{"formula": "LaY2ScP4", "sg": "No. 74", "xc": "DFT-PBEsol", "atomic volume [Å³ per atom]": 22.3}
{"formula": "triuranium octaoxide", "sg": "No. 65", "xc": "WC", "maximum spin magnetic moment on a single atom [μ_B]": 0.679}
{"formula": "DyPtSb", "sg": "I-4m2", "case": "-1% uniaxial strain along [001]", "xc": "PBEsol+SOC", "net magnetization [μ_B/atom]": 0.00}
{"formula": "AuIn3Bi3", "sg": "No. 42", "case": "on the lattice of CuIn3Bi3", "xc": "DFT (LDA)", "D(E) averaged from about 0.2 eV below to about 0.2 eV above E_F [states/eV per atom]": 0.430}
{"formula": "GaAl7P2As6", "sg": "No. 6", "xc": "DFT-r2SCAN", "a-axis length [Å]": 6.887, "lattice constant b [Å]": 3.978, "lattice parameter c [Å]": 13.19, "crystallographic density D_x [g/cm3]": 3.595, "mean nearest-neighbour (NN) spacing [Å]": 2.417, "angle β between the conventional lattice vectors a and c [deg]": 100.0}
{"formula": "Sr2ZnPAs", "sg": "No. 36", "xc": "DFT-HSE06", "theoretical E_gap [eV]": 1.31}
{"formula": "CdAt2", "sg": "No. 122", "xc": "PET-MAD-S 1.6 (machine-learned potential)", "remark": "doubtful: it relaxed to a cell whose proportions differ from the given one's by over 8%", "formation energy from the elements [eV per atom]": -0.72}
{"formula": "strontium oxide", "sg": "No. 194", "xc": "r2SCAN+SOC", "reciprocal of the direction-averaged inverse hole effective mass [m₀]": 0.842}
{"formula": "Ti2CoAl5", "sg": "P4/mmm", "case": "at 4.5 GPa", "xc": "DFT (LDA)", "remark": "doubtful", "atomic volume [Å³ per atom]": 13.7}
{"formula": "Pb7SnSe8", "sg": "No. 225", "case": "-0.5% biaxial strain in the (001) plane", "xc": "DFT-r2SCAN", "atomic volume [Å³ per atom]": 28.9}
{"formula": "BaAgTeF", "sg": "P4/nmm", "xc": "DFT-r2SCAN", "Voigt–Reuss–Hill shear modulus [GPa]": 17.64, "VRH-averaged elastic modulus E [GPa]": 46.91, "elastic constant C11 [GPa]": 88.82, "elastic constant C12 [GPa]": 25.60, "elastic constant C13 [GPa]": 37.09}
{"formula": "Cr2Ta2C3", "sg": "No. 12", "xc": "DFT-r2SCAN", "formation energy from the elements [eV per atom]": -0.42}
{"formula": "VPd5As", "sg": "No. 123", "xc": "PET-OMat-S (machine-learned potential)", "K_0 [GPa]": 151}
{"formula": "Ga4TiO8", "sg": "No. 12", "case": "at 2 GPa", "xc": "PET-OMat-S (machine-learned potential)", "atomic volume [Å³ per atom]": 11.5}
{"formula": "KO", "sg": "Cmce", "case": "+1.5% uniaxial strain along [100]", "xc": "DFT-PBEsol", "theoretical minimum direct band gap [eV]": 2.550}
{"formula": "Mo3Co4Ni5", "sg": "No. 123", "case": "-2.25% uniaxial strain along [110]", "xc": "PET-OMat-S (machine-learned potential)", "strain energy E_s [meV atom⁻¹]": 5.187, "uniaxial normal stress (compression negative) [GPa]": -6.463}
{"formula": "Cs2LiCrBr6", "sg": "No. 164", "case": "spins parallel", "xc": "MS-PBEl", "net magnetization [μ_B/atom]": 0.30}
{"formula": "BaBi2O6", "sg": "No. 162", "xc": "DFT-r2SCAN", "formation energy from the elements [eV per atom]": -1.50}
{"formula": "TaTiCo2", "sg": "No. 123", "case": "-4.5% uniaxial strain along [001], other dimensions held", "xc": "DFT-r2SCAN", "D(E) averaged from about 0.2 eV below to about 0.2 eV above E_F [states/eV per atom]": 1.108, "mean carrier speed at the Fermi energy [10⁵ m/s]": 3.517, "strain energy E_s [meV atom⁻¹]": 27.83, "uniaxial normal stress (compression negative) [GPa]": -15.79}
{"formula": "CaScSb2", "sg": "I4/mmm", "case": "+2.4% biaxial strain in the (001) plane", "xc": "rMS-RPBEl", "theoretical E_gap [eV]": 0.00}
{"formula": "Nb6CuAsP", "sg": "No. 174", "xc": "PET-MAD-S 1.6 (machine-learned potential)", "atomic volume [Å³ per atom]": 16.5}
{"formula": "LiNbIrAl", "sg": "No. 111", "case": "+1.6% biaxial strain in the (100) plane, other dimensions held", "xc": "r2SCAN+SOC", "D(E) averaged from about 0.4 eV below to about 0.4 eV above E_F [states/eV per atom]": 0.193}
{"formula": "potassium aluminate", "sg": "No. 61", "case": "-1.6% biaxial strain in the (001) plane", "xc": "DFT (LDA)", "remark": "doubtful", "reciprocal of the direction-averaged inverse hole effective mass [m₀]": 3.078}
{"formula": "silica", "sg": "No. 182", "case": "-2.4% uniaxial strain along [11-20], other dimensions held", "experimental value": "unstrained SiO2 (amorphous, fused quartz): refractive index 1.46 (visible)", "xc": "DSH", "optical absorption threshold at 10 per micron [eV]": 12.62, "reflectance R at λ = 589 nm [%]": 2.338, "n at 589 nm": 1.361, "optical extinction coefficient at a wavelength of 589 nm": 0.000, "n at 193 nm": 1.400, "optical extinction coefficient at a wavelength of 193 nm": 0.000}